DFT results

| formula | case | theory | remark | result |
|---|---|---|---|---|
| F-43m phase of GaAs with Mg-for-Ga substitution at 6.25% of the Ga positions (doping level 1.4×10²¹ cm⁻³) | neutral dopants arranged periodically, fixed undoped r2SCAN cell, without spin-orbit interaction | HSE06 on r2SCAN geometries | this method missed its lab check | theoretical hole-induced band gap change in the pristine host (jellium model, equal carrier density) -0.024 eV; increase in the optical gap ΔEg,opt (undoped host, equal hole density in jellium) 0.633 eV; hole optical effective mass (undoped host, same hole concentration, jellium background) 0.429 mₑ; unscreened intraband plasma energy ħω_p of the undoped host cell charged with an equal number of holes in jellium 2.10 eV |
| ZnO (P63mc) with Ge on 1.39% of the Zn sites (5.9×10²⁰ cm⁻³) | periodic array of neutral dopants, at the undoped r2SCAN lattice, no spin-orbit coupling | LAK on r2SCAN geometries | the same calculation in HSE06 missed its lab check | theoretical host band gap change from the same number of free electrons alone (jellium countercharge, no dopant atoms) -0.009 eV; optical gap widening in a charged cell of the undoped host with as many extra electrons and a uniform positive background 1.314 eV; optical effective mass of the undoped host with the same number of electrons added in a jellium background 0.469 mₑ; unscreened plasma energy ħω_p of the undoped host at the same electron density in jellium 1.86 eV |
| F-43m phase of InAs with Zn-for-In substitution at 6.25% of the In positions (doping level 1.1×10²¹ cm⁻³) | ordered doping with neutral centers, lattice parameters constrained to undoped r2SCAN+rVV10 values, excluding spin-orbit coupling | LAK on r2SCAN geometries | the same calculation in HSE06 missed its lab check | theoretical hole-induced band gap change in the pristine host (jellium model, equal carrier density) 0.009 eV; increase in the optical gap ΔEg,opt (undoped host, equal hole density in jellium) 0.541 eV; hole optical effective mass (undoped host, same hole concentration, jellium background) 0.521 mₑ; unscreened intraband plasma energy ħω_p of the undoped host cell charged with an equal number of holes in jellium 1.72 eV |
| SnO2 (P42/mnm) with F on 3.12% of the O sites (1.7×10²¹ cm⁻³) | periodic array of neutral dopants, at the undoped r2SCAN lattice, no spin-orbit coupling | TASK on r2SCAN geometries | the same calculation in HSE06 missed its lab check | theoretical host band gap change from the same number of free electrons alone (jellium countercharge, no dopant atoms) -0.030 eV; optical gap widening in a charged cell of the undoped host with as many extra electrons and a uniform positive background 1.717 eV; optical effective mass of the undoped host with the same number of electrons added in a jellium background 0.456 mₑ; unscreened plasma energy ħω_p of the undoped host at the same electron density in jellium 2.28 eV |
| Si3Ge (space group P-4m2) in which Al replaces 2.08% of the Si atoms (7.5×10²⁰ cm⁻³) | ordered alloy, periodic array of neutral dopants, site beside 2 Si and 2 Ge, at the undoped r2SCAN lattice, site symmetry mm2, no spin-orbit coupling | HSE06 on r2SCAN geometries | this method missed its lab check; another form is close in energy, and other methods may prefer it | theoretical hole-induced band gap change in the pristine host (jellium model, equal carrier density) -0.022 eV; hole optical effective mass (undoped host, same hole concentration, jellium background) 0.343 mₑ; unscreened intraband plasma energy ħω_p of the undoped host cell charged with an equal number of holes in jellium 1.74 eV |
| F-43m SiGe host with boron incorporated at 3.7% of the germanium lattice positions (8.7×10²⁰ cm⁻³) | non-SOC calculation, ordered alloy host at its undoped r2SCAN lattice constants, periodic neutral impurity array | r2SCAN | the same calculation in HSE06 missed its lab check | theoretical hole-induced band gap change in the pristine host (jellium model, equal carrier density) 0.019 eV; hole optical effective mass (undoped host, same hole concentration, jellium background) 0.326 mₑ; unscreened intraband plasma energy ħω_p of the undoped host cell charged with an equal number of holes in jellium 1.92 eV |
| Si3Ge (space group P-4m2) in which Ga replaces 6.25% of the Ge atoms (7.5×10²⁰ cm⁻³) | non-SOC calculation, ordered alloy host at its undoped r2SCAN lattice constants, periodic neutral impurity array | LAK on r2SCAN geometries | the same calculation in HSE06 missed its lab check | theoretical hole-induced band gap change in the pristine host (jellium model, equal carrier density) 0.015 eV; hole optical effective mass (undoped host, same hole concentration, jellium background) 0.360 mₑ; unscreened intraband plasma energy ħω_p of the undoped host cell charged with an equal number of holes in jellium 1.70 eV |
| F-43m InAs host with silicon incorporated at 3.12% of the arsenic lattice positions (5.6×10²⁰ cm⁻³) | ordered doping with neutral centers, lattice parameters constrained to undoped r2SCAN+rVV10 values, excluding spin-orbit coupling | r2SCAN | the same calculation in HSE06 missed its lab check | theoretical hole-induced band gap change in the pristine host (jellium model, equal carrier density) 0.010 eV; increase in the optical gap ΔEg,opt (undoped host, equal hole density in jellium) 0.405 eV; hole optical effective mass (undoped host, same hole concentration, jellium background) 0.476 mₑ; unscreened intraband plasma energy ħω_p of the undoped host cell charged with an equal number of holes in jellium 1.27 eV |